* Ga2SbS4 [I4/m]: DFT-PBEsol volume 22.5 Å³ per atom